PbSnSeTe [R3m], (11-20) surface, 6.7 Å film by PET-MAD-S 1.6 (machine-learned potential) → E_surf 0.4 J/m²
orthorhombic BaBiSr [Imm2, no. 44], (010)-oriented surface, thickness t = 10.6 Å by DFT (PBEsol) (remark: doubtful: it includes the strain energy of another functional's geometry) → E_surf 0.4 J/m²